formula, symmetry, system, method, IP [eV]
delafossite ScCuO2, R-3m, "(11-20) surface, 8.0 Å film", DFT (LDA), 4.59